When tetragonal AgBiF4 (I41/amd) is calculated with r2SCAN+rVV10, the formation energy is -2.1 eV per atom.
We ran DFT (r2SCAN) on a neutral Mg vacancy in MgAg12Zn6 (R-3) (Mg-rich) and found that its formation energy is 1.2 eV.